Simulation summary

crystal & case & functional & remark & E_b(F) referenced to F interstitial 4.0 Å inside a-HfO2, bound > 0, E_F = E_V of a-InGa3Zn2O8 [eV] \\
\hline
O vacancy with added F near the amorphous HfO2/amorphous InGa3Zn2O8 interface & depth in a-HfO2 = 0.1 Å, relative to interface 2 & HSE & one site in one model; the defect moves or rebonds away from this site; a lower structure may be missing; not checked against measurements & 0.17 \\